Calculated properties

* ordered Sn0.5Si0.125Ge0.375 (space group No. 156), neutral Li_i defect, 32-atom cell: DFT-PBEsol average DOS within approximately ±0.4 eV of the Fermi level 0.182 states/eV per atom